First-principles data

## zirconium cobalt trihydride (space group Cmcm)
DFT-r2SCAN results
largest local moment: 1.17 Bohr magnetons
spontaneous magnetization: 0.00 T
magnitude of the spin polarisation P at the Fermi energy: 0.0 %
energy advantage of parallel spin alignment over the best alternative arrangement: -58 meV per magnetic atom